AlNi₂Lu₂ in Immm, orthorhombic, (001) surface, non-spin-polarized | r2SCAN meta-GGA | work function: 2.53 eV
Ba3Ga3N5 in C2/c | r2SCAN meta-GGA | net magnetic moment: 0.00 μB/atom
Al₄Fe₃Mn in Im3̄m, cubic | DFT (PBEsol) | formation energy: -0.28 eV/atom
ordered AlAs₀.₈₇₅P₀.₁₂₅ in F4̄3m, cubic | HSE06 hybrid DFT | computed band gap: 2.03 eV